DFT results

compound  symmetry  functional  mean Bader basin volume (Pb) [Å³]  mean Bader basin volume (Ni) [Å³]  mean Bader basin volume (Se) [Å³]  mean Bader basin volume (O) [Å³]
PbNiSe$_2$O$_6$  Pnma  r2SCAN+U  21.2  8.9  14.7  13.0